At the DFT-r2SCAN level, Sb<sub>4</sub>SeTe<sub>5</sub> (space group Imm2) shows a longest Se bond length in the first coordination shell of 3.230 Å.
At the DFT-HSE06 level, gallium(III) selenide (space group P6<sub>1</sub>) (+1% biaxial strain in the (10-10) plane) shows a calculated min. direct gap of 1.912 eV, a total energy per atom referenced to zero strain of 1.161 meV atom⁻¹ and a mean in-plane normal stress in the tension-positive convention of 0.774 GPa. In the lab, unstrained Ga2Se3 (α, sphalerite, F-43m) shows a smallest direct gap of 2.1 eV.
At the DFT-r2SCAN level, Ni<sub>2</sub>Ir<sub>2</sub>Ru<sub>3</sub> (space group R-3m) (+2% biaxial strain in the (10-10) plane, other dimensions held) shows a calculated band gap E<sub>g</sub> of 0.00 eV.
According to DFT-PBEsol, RhRbCs<sub>3</sub>O<sub>4</sub> (space group Cm) (+5.4% shear strain between [010] and [100]) has a magnetic moment per atom of 0.33 μB/atom.
At the DFT-r2SCAN level, PbZr<sub>3</sub>C (space group Cmcm) (on the lattice of Zr3GaC) shows an average DOS within approximately ±0.2 eV of the Fermi level of 0.476 states/eV per atom.
According to MACE-MPA-0 (machine-learned potential), Zn<sub>4</sub>S<sub>2</sub>SeTe (space group P3m1) has a lowest q = 0 optical phonon frequency ν<sub>opt</sub> (minus sign if imaginary) of 37.02 cm⁻¹.
According to N12, Co<sub>3</sub>Pu (space group R-3m) has an average DOS within approximately ±0.4 eV of the Fermi level of 3.037 states/eV per atom, a spin polarization around the Fermi energy of 0.75 % and a largest single-site spin moment (m<sub>max</sub>) of 0.907 μ_B.
At the WC level, CdSnCl6 (space group R-3) shows a calculated min. direct gap of 1.976 eV.
According to DFT-r2SCAN, FeCoAs (space group F-43m) (remark: doubtful) has an average DOS within approximately ±0.2 eV of the Fermi level of 1.112 states/eV per atom, a Fermi velocity averaged over the Fermi surface of 2.269 10⁵ m/s, a spin polarization around the Fermi energy of -49.52 % and a largest single-site spin moment (m<sub>max</sub>) of 2.248 μ_B.
At the GFN1-xTB (tight binding) level, MoV<sub>3</sub>C<sub>4</sub> (space group P4/mmm) (on the lattice of V3CrC4) shows an isotropic shear modulus μ (Hill approximation) of 134.5 GPa, a Young's modulus (Voigt–Reuss–Hill average) of 354.4 GPa, an elastic tensor component C<sub>11</sub> of 532.4 GPa, an elastic tensor component C<sub>12</sub> of 304.5 GPa, an elastic tensor component C<sub>13</sub> of 166.9 GPa and an elastic tensor component C<sub>33</sub> of 581.8 GPa.
At the DFT-PBEsol level, Al<sub>3</sub>GaInSb<sub>5</sub> (space group Cm) shows a hole conductivity effective mass (directional harmonic mean) of 0.114 m₀.
According to GW (G0W0@HSE06), AlLaP<sub>2</sub>O<sub>6</sub> (space group R-3m) has a calculated band gap E<sub>g</sub> of 5.13 eV.
According to MACE-MPA-0 (machine-learned potential), Cd<sub>4</sub>GeSiO<sub>8</sub> (space group P2/m) has a formation energy per atom of -1.61 eV atom⁻¹.
At the vdW-DF3-opt2 level, Au8Zn2Cd (space group C2/m) shows an average DOS within approximately ±0.4 eV of the Fermi level of 0.261 states/eV per atom.
At the DFT-HSE06 level, Ti3Mo5 (space group Im-3m) shows an average DOS within approximately ±0.2 eV of the Fermi level of 1.100 states/eV per atom.
According to DFT-PBEsol, Au<sub>5</sub>Zr<sub>3</sub> (space group P4/mmm) has a calculated band gap E<sub>g</sub> of 0.00 eV.
According to DFT (LDA), C8H14O4 (space group P1) (+1% biaxial strain in the (010) plane, other dimensions held) has a calculated band gap E<sub>g</sub> of 4.98 eV.
At the DFT-PBEsol level, TiCo6Si5 (space group Cmmm) (at 3 GPa) shows an average DOS within approximately ±0.4 eV of the Fermi level of 0.754 states/eV per atom and a largest single-site spin moment (m<sub>max</sub>) of 0.000 μ_B.
According to r²SCAN-L, CsCl-type cobalt monosilicide has an atomic volume of 10.6 A^3/atom.
At the DFT-r2SCAN level, GaNiInF<sub>6</sub> (space group P312) shows an effective mass of electrons of 3.63 m₀.
According to LAK, ordered In0.5Ga0.25Al0.25Sb0.5As0.5 (space group Cm, No. 8) (uniaxial strain ε = +0.8% along [001]) has a calculated min. direct gap of 0.528 eV.
According to PET-MAD-S 1.6 (machine-learned potential), K2CdZnF6 (space group Fm-3m) has a formation energy per atom of -2.79 eV atom⁻¹.
At the r²SCAN+rVV10 level, AlCoCl<sub>6</sub> (space group C2/c) shows an atomic volume of 20.9 A^3/atom.
At the rev-vdW-DF2 level, HfZrTiSe6 (space group P312) (+1% biaxial strain in the (0001) plane) shows a calculated band gap E<sub>g</sub> of 0.00 eV.
According to rSCAN, BiCu<sub>2</sub>SbS<sub>2</sub>F<sub>4</sub> (space group Amm2) has an effective mass of electrons of 0.46 m₀.
According to TPSS, SnRh<sub>6</sub>Mo (space group P4/mmm) has an average DOS within approximately ±0.2 eV of the Fermi level of 0.604 states/eV per atom.
At the DFT (LDA) level, Ni<sub>5</sub>Fe<sub>3</sub> (space group P4/mmm) shows a calculated band gap E<sub>g</sub> of 0.00 eV.
According to optB88-vdW, In5Ga2As2Sb5 (space group R3m) (at 3 GPa) has a calculated band gap E<sub>g</sub> of 0.00 eV.
At the HSE06+D3(BJ) level, CuO<sub>2</sub>F (space group C222<sub>1</sub>) (-1% biaxial strain in the (001) plane) (remark: doubtful) shows a calculated min. direct gap of 0.938 eV.
At the DFT-PBEsol level, CrFrS<sub>2</sub> (space group R-3m) (spins parallel) shows a magnetic moment per atom of 0.75 μB/atom.
At the DFT (LDA) level, CoIr<sub>2</sub>Ru (space group Pmmm) (spins up-up-down) shows an average DOS within approximately ±0.4 eV of the Fermi level of 1.183 states/eV per atom and a largest single-site spin moment (m<sub>max</sub>) of 0.017 μ_B.
According to DFT-r2SCAN, WRu3CoSi5 (space group P4mm) (-1.2% biaxial strain in the (001) plane) has a strain perpendicular to the (001) plane of 1.017 %.